optB86b-vdW run on antiparallel bilayer of H-WTe2 on SnS2 in AbC BaB stacking, atomic planes listed from the bottom, A/B/C for anions, layers strained to share one in-plane unit cell (remark: not checked against measurements; rough, as the gap is nearly or fully closed; sensitive to the choice of valence shells) finished: energy relative to AbC AcA stacking = 31.15 meV per unit cell, interlayer spacing between the facing atomic planes = 3.279 Å